{"formula": "Re on W's site in free-standing monolayer WSe2 (2H) under 2% biaxial tension", "xc": "rev-vdW-DF2", "most stable charge with Fermi level in mid gap [e]": 1}
{"formula": "Nb-for-Mo substitution in a freestanding 2H-phase MoS2 monolayer", "xc": "rev-vdW-DF2", "most stable charge with Fermi level in mid gap [e]": -1}